First-principles data

Calculations on β-NaFeO2-type magnesium silicon nitride (-0.8% (001) biaxial strain) with DFT (PBEsol) yield a volume of 10.5 Å^3/atom.
Calculations on trigonal ordered Ba$_{0.5}$Sr$_{0.5}$AgAs (No. 164) with DFT (PBEsol) yield a heat of formation of -0.81 eV per atom.
Calculations on L12 Pt$_3$Sn with HSE06 hybrid DFT yield a density of states within about 0.4 eV of the Fermi energy of 0.241 states/eV per atom.
Calculations on tetragonal SnGe$_5$ (No. 115) with r2SCAN+rVV10 yield a heat of formation of 0.04 eV per atom.
With MACE-MPA-0 (machine-learned potential), we obtain for cubic CdAl$_3$N (No. 221) a volume of 13.1 Å^3/atom.
Calculations on tetragonal Cd$_6$S$_3$Se$_2$Te (No. 115) with PET-OMat-S (machine-learned potential) yield a Voigt–Reuss–Hill shear modulus of 15.04 GPa, a Young's modulus (Voigt–Reuss–Hill average) of 40.70 GPa, a C11 of 72.66 GPa, a C12 of 26.46 GPa, a C13 of 40.22 GPa and a C33 of 57.70 GPa.
Calculations on rhombohedral MnZnSn$_2$O$_6$ (No. 146) with BEEF-vdW yield a net spin moment of 0.50 Bohr magnetons per atom.
Calculations on rhombohedral cesium hexafluoroaurate (CsAuF$_6$) (No. 166) ((0001)-plane biaxial strain: +1%, cell clamped out of plane) with DFT (PBEsol) yield a total energy per atom referenced to zero strain of 0.334 meV/atom and an average in-plane stress (σ$_{xx}$ + σ$_{yy}$)/2 (tensile > 0) of 0.273 GPa.
With PET-OMat-S (machine-learned potential), we obtain for tetragonal Pb$_4$CdTe$_5$ (No. 87) a volume of 34.1 Å^3/atom.
With PBEsol+D3, we obtain for CsSnO6I (P312) an electron band mass of 0.62 mₑ.
With HISS, we obtain for alpha-yttrium dicarbide (+2% (001) biaxial strain) a lowest ω$_{opt}$(Γ) (< 0 if imaginary) of 303.6 1/cm.
With HISS, we obtain for trigonal ordered Sn$_{0.375}$Ge$_{0.25}$Si$_{0.375}$ (No. 156) a volume of 25.5 Å^3/atom.